Q: What does r²SCAN+rVV10 give for AuSn(10-10) on SiSe2(010), lattice match 4 (remark: this method failed a lab check: work of separation)?
A: The work of separation is 0.270 J/m².

Q: What does r²SCAN+rVV10 give for F-43m AlP(110) on I-42m Cu2CdSnS4(103), fit 3?
A: The work of separation is 1.11 J/m², the shortest nearest-neighbor distance across the interface is 2.20 angstrom and the interfacial dipole shift is 0.567 eV.